First-principles data

CuCoMnO4 in C2221 by r2SCAN+U → Cu 3d orbital occupancy per atom 9.2, band center ε_3d − E_VBM of occupied Cu states -3.50 eV, Co 3d orbital occupancy per atom 7.2, band center ε_3d − E_VBM of occupied Co states -2.95 eV, Mn 3d orbital occupancy per atom 4.8, band center ε_3d − E_VBM of occupied Mn states -4.53 eV
BaPt4B in Pnma by r2SCAN → Ba 5d PDOS at EF (states/eV/Ba atom) 0.12, Pt 5d PDOS at EF (states/eV/Pt atom) 0.21, B 2p PDOS at EF (states/eV/B atom) 0.18